First-principles data

1. MgHg3Se4 [No. 215]: HSE06 theoretical band gap 0.76 eV
2. CsK2Au3P2 [R-3m]: HSE06 theoretical band gap 1.66 eV